Calculated properties

a mean-field microkinetic model on optB88-vdW//rev-vdW-DF2 (worse than guessing on published processes) run on thermal ALD of Pt on Pt(111) from Pt(MeCp)(CH3)3, then NH3, then H2, doses: 10 Pa for 2 s then 100 Pa for 10 s then 100 Pa for 10 s, with 5 s purges (remark: this model missed its lab check; the model has no sink for the precursor's carbon, so any that stays limits growth; no growth of Pt; that may be false, as this functional puts deposition too far uphill) finished: net Pt growth per cycle (200 °C) = 0.00 atoms/nm²